Calculated properties

YNiCu2 (space group R3m) | DFT (r2SCAN) | R(450 nm) 58 % | R(550 nm) 58 % | R(633 nm) 64 % | R(650 nm) 64 %